Compound, Symmetry, System, Functional, Remark, Isotopic shift Δν in the harmonic approximation (¹⁰B relative to ¹¹B at the B atom of the defect) [1/cm]
wurtzite GaN, P6_3mc, "S–B complex (S_N–B_Ga), charge +1, Cs symmetry, local vibrational mode: the 5th highest of 8, in a phonon gap", r²SCAN, "its lab check passed, but had no case like this", 4.0